Computed values

compound	space group	case	method	remark	result	experiment
SrTa2V2O11	Cc	-	r2SCAN	-	bulk modulus 65 GPa	-
Ga2CoLi4	R-3m, no. 166	-	r2SCAN	-	density 3.83 g/cm³; energy above competing phases 118 meV/atom; cohesive energy 2.55 eV/atom; states at Fermi level 0.35 per eV per atom	-
HfPt2O6	P-31m, no. 162	-	r2SCAN, at 300 K with vibrations	-	volume at 300 K with vibrations by r2SCAN 11.46 Å³ per atom	-
YAl2B2O9H3	P3, no. 143	-	r2SCAN+rVV10	-	density 3.63 g/cm³; energy above competing phases 83 meV/atom; cohesive energy 5.97 eV/atom	-
BiZn2Sb3	P4_1, no. 76	-	HSE06	-	calculated band gap 1.23 eV	-
Ga2CuAgTe2Se2	C2, no. 5	-	HSE06	-	calculated band gap 1.19 eV	-
chromium(IV) oxide	Pbcn, no. 60	-	r2SCAN+U	-	formation energy -2.06 eV per atom	CrO2 (P42/mnm): formation enthalpy -598 kJ/mol, or -2.066 eV/atom (298 K)
Rb2NaSbSe2S2	Fmm2	-	r2SCAN, of the electrons alone, at long wavelengths	-	birefringence 0.109; refractive index 2.039	-
Be3ZnSe4	I-42m, no. 121	-	a fit to the RPA's screening (on r2SCAN's bands)	-	inverse range of the screening 1.27 Å⁻¹	-
VNbBa2O6	I4/mmm, no. 139	-	Boltzmann equation in the hybrid HSE06	without scattering by spins	ratio of the best direction's lattice thermal conductivity to the worst's at 300 K by the Boltzmann equation in HSE06 1.18; lattice thermal conductivity in its worst direction at 300 K by the Boltzmann equation in HSE06 5.93 W/(m K); mean lattice thermal conductivity at 300 K by the Boltzmann equation in HSE06 6.65 W/(m K); mean lattice thermal conductivity in HSE06 at 300 K in grains of 50 nm 4 W/(m K)	-
tetragonal Nb5Ge3	-	-	r2SCAN	-	bulk modulus 190 GPa	-
hexagonal GaInO3	P6_3/mmc, no. 194	-	HSE06	-	calculated band gap 3.26 eV	GaInO3 (β-Ga2O3 type, C2/m): band gap 3.3 eV (approximate)
SnPb2GeTe4	P1, no. 1	-	HSE06	-	volume 32.5 Å³ per atom	-
Zn3NaCsO4	P2_1/c, no. 14	temperature: 300	Boltzmann equation in PET-MAD, on a structure that the potential relaxed and DFT didn't	-	share of the lattice thermal conductivity that is tunnelling between modes at 300 K by the Boltzmann equation in a learned potential 29.20 %; share of the heat-carrying phonons' scattering that is by four-phonon collisions at 300 K by the Boltzmann equation in a learned potential 11.7 %; free path beyond which half of the heat is carried at 300 K by the Boltzmann equation in a learned potential 8.0 nm; lattice thermal conductivity along a at 300 K by the Boltzmann equation in a learned potential 1.24 W/(m K); lattice thermal conductivity along b at 300 K by the Boltzmann equation in a learned potential 1.22 W/(m K); lattice thermal conductivity along c at 300 K by the Boltzmann equation in a learned potential 1.29 W/(m K)	-
SiAs4S8	I-4, no. 82	-	r2SCAN	-	electronic permittivity by r2SCAN 5.37	-
KGa5SnAsP5	P3m1	(11-21) surface	r2SCAN	may be polar	surface energy 0.81 J/m²	-
CaGa2O4	Pnma	(010) surface	PBEsol	-	surface energy 1.09 J/m²	-
Ba3ZrSnO6	R-3c	-	r2SCAN	-	formation energy -2.77 eV per atom	-
LaTlSe2	R-3m, no. 166	-	r2SCAN	-	magnetic moment 0.00 μB per atom	-
magnesium metasilicate	Pbcn, no. 60	-	r2SCAN	-	bulk modulus 116 GPa	bulk modulus 112 GPa (protoenstatite)
AlRhO3	R3m	(11-20) surface	r2SCAN	-	surface energy 2.27 J/m²	-
NbTiO3N	P2_1/c, no. 14	gap: HSE06, wavelength: 248, period: 100, width: 30, height: 150	r2SCAN with the gap of HSE06, with independent particles	-	film's refractive index n at 248 nm 3.15; film's extinction coefficient k at 248 nm 1.24	-
In3S4	Cmmm, no. 65	(210)-oriented surface	r2SCAN	-	surface energy 0.23 J/m²	-
BaWNF5	Cm	-	HSE06, of the electrons alone, at long wavelengths	-	birefringence 0.152; refractive index 1.595	-
Ag3GeF7	Cm, no. 8	-	r2SCAN	-	bulk modulus 45 GPa	-
Ti3HfCa4Si4O20	P-1, no. 2	gap: G0W0, wavelength: 266, thickness: 500	G₀W₀@r2SCAN	-	calculated band gap by G0W0 to which the spectrum is moved 5.63 eV	-
Mg2Si5O12	Ima2, no. 46	-	r2SCAN	-	formation energy -3.00 eV per atom	-
As5Te4	P-3m1, no. 164	start: r²SCAN	G₀W₀@r2SCAN	-	lifetime of electrons at 2 eV by G0W0 9.0 fs; inelastic mean free path of electrons at 2 eV by G0W0 8.4 nm; lifetime of holes at 2 eV by G0W0 11.3 fs; inelastic mean free path of holes at 2 eV by G0W0 9.7 nm; inelastic mean free path of electrons at 5 eV by G0W0 1.5 nm	-
Sn8Pd9Mg8	F-43m, no. 216	-	r2SCAN	-	contrast of the reflectance between polarisations at 633 nm 0 points	-
Al6GaSb7	P6_3, no. 173	-	r2SCAN	-	volume 29.4 Å³ per atom	-
InGaSe3	Cc	bands: hse06, direction: fastest, kelvin: 300, field: 100, length: 50	ensemble Monte Carlo (on r2SCAN's valleys corrected by HSE06)	-	mean velocity of electrons over their first 50 nm at 100 kV/cm 3.05 10⁷ cm/s; electron mobility along the field by Monte Carlo 610 cm²/(V s)	-
YErSe2	P4/mmm, no. 123	-	PBEsol	-	phonon-limited resistivity at 300 K 28.7 μΩ cm	-